First-principles data

DFT (r2SCAN) predicts that a (111)-oriented surface of diamond (carbon) (d_slab = 18.5 Å, hydrogen termination) (remark: doubtful: it includes the strain energy of another functional's geometry) has an excess energy per unit surface area vs. the bulk and free H2 molecules of -0.952 J/m^2.